First-principles data

V₅Mn₆Si (Cmmm, No. 65)
functional: GGA-PBEsol
formation energy per atom: -0.4 eV atom⁻¹

Li₅HF₄ (R3̄m, No. 166)
functional: HSE
average electron effective mass: 0.70 m₀

C₄H₉Cl₂F₃O₃PTeSb (P2₁/c, No. 14)
functional: vdW-DF-cx
remark: doubtful: it includes the strain energy of another functional's geometry
formation energy per atom: -0.6 eV atom⁻¹

Rb2SbSeCl5 (I4mm), +1.12% shear strain between [110] and [001]
functional: BEEF-vdW
elastic strain energy: 0.095 meV atom⁻¹
τ_shear: 0.081 GPa

C18H8N4Se2 (C2/m)
functional: rVV10
formation energy per atom: 0.1 eV atom⁻¹

Ru2CuAl6 (C2/m), +2.4% uniaxial strain along [100]
functional: SevenNet-l3i5 (machine-learned potential)
remark: doubtful: it relaxed to a cell whose proportions differ from the given one's by over 8%
volume: 14 Å3/atom

CoPtNi₆ (P6̄m2, No. 187)
functional: GGA-PBEsol
single-crystal elastic constant C13: 152.4 GPa
single-crystal elastic constant C33: 396.6 GPa
single-crystal elastic constant C44: 62.59 GPa
largest local magnetic moment (spin contribution): 1.883 Bohr magnetons
Poisson's ratio (Voigt–Reuss–Hill average): 0.337
longitudinal wave speed cL in a polycrystal: 5.566 km s⁻¹

dry ice (carbon dioxide)
functional: MS2
remark: doubtful
hole conductivity effective mass (directional harmonic mean): 5.408 m₀